DFT results

Formula & Space group & Theory & Result & measured \\
\hline
hexagonal Ge$_{3}$Mg$_{2}$O$_{8}$ & P6$_{3}$mc & r2SCAN+rVV10 & net moment 0.00 μB/atom & - \\
cubic Sb$_{2}$O$_{3}$ (diantimony trioxide) & Fd$\bar{3}$m & HSE & theoretical least direct gap 4.51 eV & Sb2O3 (orthorhombic, Pccn): optical gap 3.3 eV \\
(20$\bar{2}$1) hexagonal C$_{3}$GaNb$_{4}$ surface & P6$_{3}$/mmc & r²SCAN & surface energy 2.40 J/m2 & - \\
monoclinic O$_{5}$SiSn$_{3}$ & Cc & HSE & theoretical least direct gap 2.74 eV; theoretical band gap with spin-orbit coupling 2.44 eV & - \\